DFT results

[DFT (r2SCAN)] orthorhombic Al1 Mg4 Sc3 (001) surface [Immm, #71], Mg termination above Sc: work function φ = 3.94 eV
[DFT (r2SCAN)] hexagonal Al3 Cu1 Y8 (10-10) surface [P63mc, #186], half a layer of Y termination above Y: work function φ = 2.99 eV